tetragonal Hf3Zr2N5 (space group I4/mmm, no. 139), B on the N site (next to 1 Hf and 5 Zr), 1 of 25 replaced
functional: DFT (PBEsol)
energy of substitution: 2.5 eV

Mn5Si3-type Zr5Si3, Bi on the Zr site (8-fold site), 1 of 20 replaced
functional: MS-PBEl
remark: doubtful: it includes the strain energy of another functional's geometry
energy of substitution: 3.0 eV

Nb2Pd9In (space group P4/mmm), Cd substituting for Pd (site 4 of 4), 1 in 18
functional: BLYP
remark: doubtful: it includes the strain energy of another functional's geometry
energy of substitution: 0.9 eV

tetragonal Ca3ScAu4 (space group P4/mmm, no. 123), Ag on the Au site (14-fold site), 1 of 16 replaced
functional: SG4
remark: doubtful: it includes the strain energy of another functional's geometry
energy of substitution: 0.9 eV